| Compound | Case | Theory | Remark | Shift of the vacuum level from the unmodified surface, relative to the potential deep in the slab [eV] |
|---|---|---|---|---|
| a rearranged form of fluorinated rutile TiO2(110), with terminal F and bridging F, after replacing 3.5 O per nm² by 2 F each | 1.15 nm² cell | HSE06//r²SCAN+rVV10 | a rebuilt layer, which a real surface needn't reach; sensitive to the slab's thickness | 0.33 |
| m-HfO₂(1̄11) with 2.3 terminal and 2.3 bridging OH nm⁻², after Br substitution of 4.6 OH nm⁻² | cell area 1.31 nm² | RPBE//r²SCAN+rVV10 | - | 1.11 |
| silicon (100)-(2×1) with a single chlorine on each dimer atom, after 1.7 Cl per nm² are replaced by fluorine | cell area 1.18 nm² | rev-vdW-DF2//r²SCAN+rVV10 | r2SCAN+rVV10 missed its lab check on level shifts | 0.11 |
| HBr-treated Al₂O₃(0001) (alpha phase, bare before treatment, 7.3 molecules adsorbed per nm²) | cell area 1.37 nm² | RPBE//r²SCAN+rVV10 | a rebuilt layer, which a real surface needn't reach | 2.31 |
| hydroxylated wurtzite ZnO(0001) carrying 5.6 μ-OH per nm², after 1.8 HF per nm² were adsorbed | cell area 1.08 nm² | RPBE//r²SCAN+rVV10 | a rebuilt layer, which a real surface needn't reach; the polar slab has an unscreened field | 1.14 |